Calculated properties

Within optB88-vdW on rev-vdW-DF2 geometries, an ordered monolayer of the sulfonic acid C8H18O3S (R-SO3H → RSO3* + H*, R = octyl, H* on a surface anion) on TiO₂ (anatase, (101) surface, no adsorbates) (5.17 molecules/nm², 2 per cell) (remark: this kind of calculation missed its lab check; such changes were mostly too negative) is found to have a coating-induced vacuum level shift without band bending of -0.90 eV.
An ordered monolayer of the carboxylic acid C3H6O2 (R-COOH → RCOO* + ½ H2, R = ethyl) on bare Mo(110) surface (4.09 molecules/nm², 2 per cell) was studied in rev-vdW-DF2 (remark: this kind of calculation missed its lab check; such changes were mostly too negative; a carboxylate has bent over, and binds through its carbon too), where its WF shift vs. uncoated substrate equals -0.89 eV.
An ordered monolayer of the thiol C4H10S (R-SH → RS* + ½ H2, R = butyl) on bare Cu(111) surface (4.55 molecules/nm², 1 per cell) was studied in BEEF-vdW on rev-vdW-DF2 geometries (remark: this kind of calculation missed its lab check; without the metal adatoms that real thiolates bind; such changes were mostly too negative), where its WF shift vs. uncoated substrate equals -1.02 eV.
An ordered monolayer of the aminosilane C10H17NSi (O-H* + R-SiMe2(NMe2) → O-SiMe2R* + HNMe2, R = phenyl) on hydroxylated α-Al2O3(0001), with 15.3 bridging OH per nm² (3.41 molecules per nm², 2 per cell) was studied in rev-vdW-DF2 (remark: this kind of calculation missed its lab check; such changes were mostly too negative; includes a rearrangement of the surface), where its coating-induced vacuum level shift without band bending equals 1.03 eV.
Within optB88-vdW on rev-vdW-DF2 geometries, an ordered monolayer of the phosphonic acid C12H11O3P (R-PO(OH)2 → RPO3H* + ½ H2, R = biphenyl-4-yl) on unmodified TiN (100) surface (3.74 molecules/nm², 1 per cell) (remark: this kind of calculation missed its lab check; such changes were mostly too negative; noisy by about 0.05 eV) is found to have a WF shift vs. uncoated substrate of 0.19 eV.
Within BEEF-vdW on rev-vdW-DF2 geometries, an ordered monolayer of the phosphonic acid C10H6F17O3P (R-PO(OH)2 → RPO3H* + H*, R = 1H,1H,2H,2H-perfluorodecyl, H* on a surface anion) on bare monoclinic HfO2(001) (2.53 molecules per nm², 2 per cell) (remark: this kind of calculation missed its lab check; such changes were mostly too negative; protons moved, so the layer isn't quite the equation's product; includes a rearrangement of the surface) is found to have a coating-induced vacuum level shift without band bending of -0.54 eV.
Within optB88-vdW on rev-vdW-DF2 geometries, an ordered monolayer of the thiol C12H10S (R-SH → RS* + ½ H2, R = biphenyl-4-yl) on bare Ru(0001) surface (3.97 molecules/nm², 2 per cell) (remark: this kind of calculation missed its lab check; such changes were mostly too negative; noisy by about 0.05 eV) is found to have a WF shift vs. uncoated substrate of -1.81 eV.
Within optB88-vdW on rev-vdW-DF2 geometries, an ordered monolayer of the aminosilane C16H34F3NSi (O-H* + R-SiMe2(NMe2) → O-SiMe2R* + HNMe2, R = 12,12,12-trifluorododecyl) on α-quartz SiO2(0001) with 9.7 geminal silanols per nm² (2.44 molecules per nm², 2 per cell) (remark: this kind of calculation missed its lab check; such changes were mostly too negative) is found to have a coating-induced vacuum level shift without band bending of 0.02 eV.
Within r²SCAN+rVV10 on rev-vdW-DF2 geometries, an ordered monolayer of the carboxylic acid C13H26O2 (R-COOH → RCOO* + ½ H2, R = dodecyl) on bare Ag(111) surface (3.97 molecules/nm², 2 per cell) (remark: this kind of calculation missed its lab check; such changes were mostly too negative) is found to have a WF shift vs. uncoated substrate of -0.35 eV.
Within BEEF-vdW on rev-vdW-DF2 geometries, an ordered monolayer of the thiol C11H24OS (R-SH → RS* + ½ H2, R = 11-hydroxyundecyl) on bare W(110) surface (4.04 molecules/nm², 2 per cell) (remark: this kind of calculation missed its lab check; such changes were mostly too negative) is found to have a WF shift vs. uncoated substrate of -1.59 eV.
Within rev-vdW-DF2, an ordered monolayer of the amine C6H7N (R-NH2 → RNH2*, R = phenyl) on bare Cu2O(111) (3.23 molecules per nm², 1 per cell) (remark: this kind of calculation missed its lab check; such changes were mostly too negative; a non-stoichiometric surface may be more stable; includes a rearrangement of the surface) is found to have a coating-induced vacuum level shift without band bending of -1.89 eV.
Within rev-vdW-DF2, an ordered monolayer of the thiol C18H38S (R-SH → RS* + ½ H2, R = octadecyl) on bare Rh(111) surface (4.02 molecules/nm², 1 per cell) (remark: this kind of calculation missed its lab check; such changes were mostly too negative) is found to have a WF shift vs. uncoated substrate of -1.63 eV.
An ordered monolayer of the phosphonic acid C4H11O3P (R-PO(OH)2 → RPO3H* + H*, R = butyl, H* on a surface anion) on bare monoclinic WO₃(001) substrate (3.69 molecules/nm², 2 per cell) was studied in optB88-vdW on rev-vdW-DF2 geometries (remark: this kind of calculation missed its lab check; such changes were mostly too negative; protons moved, so the layer isn't quite the equation's product), where its coating-induced vacuum level shift without band bending equals -1.87 eV.
An ordered monolayer of the phosphonic acid C8H19O3P (R-PO(OH)2 → RPO3H* + H*, R = octyl, H* on a surface anion) on bare monoclinic ZrO₂(-111) substrate (4.51 molecules/nm², 2 per cell) was studied in BEEF-vdW on rev-vdW-DF2 geometries (remark: this kind of calculation missed its lab check; such changes were mostly too negative; a proton has passed between the heads, so the equation gives their average form), where its coating-induced vacuum level shift without band bending equals -1.06 eV.
Within r²SCAN+rVV10 on rev-vdW-DF2 geometries, an ordered monolayer of the thiol C4H10S (R-SH → RS* + ½ H2, R = butyl) on bare Co(0001) surface (3.81 molecules/nm², 1 per cell) (remark: this kind of calculation missed its lab check; such changes were mostly too negative) is found to have a WF shift vs. uncoated substrate of -2.00 eV.
Within rev-vdW-DF2, an ordered monolayer of the phosphonic acid C12H27O3P (R-PO(OH)2 → RPO3* + H2, R = dodecyl) on bare Ta(110) (5.21 molecules per nm², 2 per cell) (remark: this kind of calculation missed its lab check; such changes were mostly too negative) is found to have a WF shift vs. uncoated substrate of -2.95 eV.
An ordered monolayer of the alkene C20H40 (Si-H* + R-CH=CH2 → Si-CH2CH2R*, R = octadecyl) on (2×1)-reconstructed Si(100) surface with each dimer atom capped by a single H (3.38 molecules/nm², 2 per cell) was studied in r²SCAN+rVV10 on rev-vdW-DF2 geometries (remark: this kind of calculation missed its lab check; such changes were mostly too negative), where its coating-induced vacuum level shift without band bending equals -0.71 eV.